Simulation summary

DD-PBE0 run on defect of charge +2 consisting of holes self-trapped as a peroxide in a loosely packed amorphous InGaZnO4 network of density 5.53 g/cm³, mean over sites at the top of the valence band (remark: a learned potential made the glass; not checked against measurements, and a related check on crystals missed) finished: (0/2+) charge transition level below the CBM = 2.27 eV, (0/2+) charge transition level above the VBM = 1.36 eV